| Crystal | System | Theory | Remark | Distance from the attacked W to the leaving O [Å] | Distance from the attacked W to the molecule's O [Å] | Distance from the molecule's O to the transferred H [Å] | Distance from the leaving O to the transferred H [Å] |
|---|---|---|---|---|---|---|---|
| amorphous WO3 | reaction W-O + H2O → W-OH + H-O of one molecule with one W-O bond, at one 1.76 Å bond picked for a low transition state, with the attacked W bonded to 5 O, and the leaving O to 2 W at an angle of 126° to the bond, with the molecule beside it, before it reacts | r²SCAN+rVV10 | a learned potential made the glass; other bonds change too; its cells are open ones, with large voids | 2.12 | 2.16 | 0.98 | 2.54 |